Calculated properties

trigonal Cs₂O in P3̄m1, #164 / DD-r2SCANH with spin-orbit coupling / computed bandgap 3.02 eV [experimental value: Cs2O (R-3m): band gap 2.0 eV (n-type)]
tetragonal KHBr₂ in P4/mbm, #127 / G0W0 with spin-orbit coupling / computed bandgap 7.02 eV
rhombohedral CsBr₃ in R3̄m, #166 / DD-r2SCANH with spin-orbit coupling / computed bandgap 4.17 eV
orthorhombic PNF₂ in Cmc2₁, #36 / DFT-HSE06 / computed bandgap 7.62 eV
orthorhombic LiAg₃Te₄ in Pnma, #62 / DFT-HSE06 / computed bandgap 0.96 eV
tetragonal Li₂CdGeO₄ in I4̄2m, #121 / DD-RSH-CAM with spin-orbit coupling / computed bandgap 5.68 eV
Cd2WS4Cl2 in C222 / DFT-HSE06 / computed bandgap 1.89 eV
cubic RbGaH₄ in F4̄3m, #216 / DFT-r2SCAN / computed bandgap 5.17 eV